DFT results

Crystal & Symmetry & Case & Method & Ionization potential [eV] & experimental value \\
\hline
orthorhombic thallium manganese trichloride & Pnma, no. 62 & (001)-oriented surface, 14.4 Å film & HSE06 hybrid DFT & 6.9 & - \\
anticotunnite dilithium sulfide & - & (010)-oriented surface, 7.5 Å film & HSE06 hybrid DFT & 5.4 & - \\
monoclinic ordered Si$_{0.5}$Ge$_{0.5}$ & Cm, no. 8 & (010)-oriented surface, 3.9 Å film, hydrogen-capped & HSE06@PBE & 5.4 & - \\
rhombohedral CsReF$_{6}$ & R$\bar{3}$, no. 148 & (11$\bar{2}$0)-oriented surface, 8.0 Å film & HISS & 8.4 & - \\
orthorhombic ordered CdS$_{0.5}$Te$_{0.5}$ & Pmn2$_{1}$, no. 31 & (100)-oriented surface, 10.9 Å film & HSEsol & 6.1 & - \\
ZrPtSe4 & C2/m & sheet, 1 layer & rev-vdW-DF2 & 5.4 & - \\
orthorhombic Ga$_{2}$AlN$_{2}$P & Imm2, no. 44 & (100)-oriented surface, 6.8 Å film & DFT (PBEsol) & 5.5 & - \\
orthorhombic copper indium disulfide & Pnma, no. 62 & (100)-oriented surface, 19.2 Å film & HSE03+SOC & 6.3 & CuInS2 (I-42d): ionisation energy = 5.05 eV \\
paratellurite (tellurium(IV) oxide) & - & (100)-oriented surface, 9.7 Å film & HSE03 & 6.3 & - \\
Ga4P3Sb & Cm & (010) surface, 5.9 Å film & DFT (PBEsol) & 5.2 & - \\
monoclinic ThTlTe$_{2}$Br & P2$_{1}$/m, no. 11 & (010)-oriented surface, 4.4 Å film & r2SCAN meta-GGA & 5.4 & - \\
Hf$_{2}$TiSe$_{6}$ & - & 2D sheet & HSE06 hybrid DFT & 6.0 & - \\